DFT results

## SrAu2Bi4 (space group P42/mnm), (110) surface
r²SCAN+rVV10 results
work function: 4.2 eV

## rhombohedral Ti2TaMo2(10-14) surface (space group R-3m)
r2SCAN meta-GGA results
work function: 3.6 eV

## Hf4Al3 (space group P6/mmm), (11-22) surface
r2SCAN meta-GGA results
work function: 3.8 eV

## AuGa2 (space group Fm-3m), (100) surface
r2SCAN meta-GGA results
work function: 4.6 eV

## hexagonal Sc2NbB6(21-31) surface (space group P6/mmm)
r2SCAN meta-GGA results
work function: 3.6 eV

## orthorhombic LaNi2Al5(100) surface (space group Immm), nonmagnetic calculation
r2SCAN meta-GGA results
work function: 4.3 eV

## orthorhombic Y2AgS(131) surface (space group Cmcm)
r2SCAN meta-GGA results
work function: 3.2 eV

## tetragonal Co3Al2Si(103) surface (space group P4/mmm)
r2SCAN meta-GGA results
work function: 4.8 eV

## TiFe2Co5 (space group Pbam), (041) surface
r2SCAN meta-GGA results
work function: 4.7 eV

## tetragonal ScMn2Al5(114) surface (space group I4/mmm)
r2SCAN meta-GGA results
work function: 4.3 eV

## Cu4ZnAl5 (space group P-3m1), (01-14) surface
r2SCAN meta-GGA results
work function: 4.7 eV

## monoclinic Co2Al9(10-2) surface (space group P2_1/c), nonmagnetic calculation
r2SCAN meta-GGA results
work function: 4.1 eV

## cubic Co(100) surface (space group Im-3m)
r2SCAN meta-GGA results
work function: 4.0 eV
observed: Co (P63/mmc): work function = 4.92 eV

## Sc6Zr2N (space group C2/c), (24-1) surface
r2SCAN meta-GGA results
work function: 3.5 eV

## hexagonal ReOs3(10-10) surface (space group P6_3/mmc)
r2SCAN meta-GGA results
work function: 4.9 eV

## tetragonal Zr4NiZn(310) surface (space group I422), nonmagnetic calculation
r2SCAN meta-GGA results
work function: 3.8 eV

## tetragonal ThIrSi3(100) surface (space group I4mm)
r2SCAN meta-GGA results
work function: 4.0 eV

## orthorhombic Ti3PN(130) surface (space group Cmcm)
r2SCAN meta-GGA results
work function: 3.8 eV

## MnAl5 (space group P-62m), (10-10) surface
r2SCAN meta-GGA results
work function: 4.0 eV

## Sr2Pd2Sb (space group C2/c), (101) surface
r2SCAN meta-GGA results
work function: 3.2 eV

## ScIrCu (space group Imma), (031) surface
r2SCAN meta-GGA results
work function: 3.8 eV

## cubic CrNi27Si26(110) surface (space group Pm-3m)
DFT (PBEsol) results
work function: 4.8 eV

## rhombohedral La2Cd2Zn15(01-12) surface (space group R-3m)
r2SCAN meta-GGA results
work function: 3.8 eV

## L12 Fe3Al(110) surface (space group Pm-3m)
r2SCAN meta-GGA results
work function: 4.2 eV

## monoclinic FeNiAs4(001) surface (space group P2_1/c)
r2SCAN meta-GGA results
work function: 5.1 eV

## TaV3C (space group Pnma), (101) surface
DFT (PBEsol) results
work function: 3.9 eV

## orthorhombic UCoNi(010) surface (space group Imma)
r2SCAN meta-GGA results
work function: 3.8 eV

## tetragonal Nb3Mo2Ru(110) surface (space group P4/mmm)
r2SCAN meta-GGA results
work function: 4.5 eV

## Co2Ir (space group Cmcm), (021) surface, no spin
r²SCAN+rVV10 results
work function: 4.9 eV

## monoclinic LiMgAg3(10-1) surface (space group P2_1/m)
r2SCAN meta-GGA results
work function: 3.4 eV

## TiZnAl2 (space group P4/mmm), (101) surface
r2SCAN meta-GGA results
work function: 4.1 eV

## hexagonal Ti5Sb3(11-22) surface (space group P6_3/mcm)
r2SCAN meta-GGA results
work function: 3.9 eV